First-principles data

Task: estimate the PBEsol result for layered LiCoO2 (+0.75% biaxial strain in the (0001) plane).
Answer: strain normal to the (0001) plane -0.495 %

Q: What does PBEsol give for delafossite AgInO2 (space group R-3m, No. 166) (+0.5% biaxial strain in the (0001) plane)?
A: The strain normal to the (0001) plane is -0.283 %.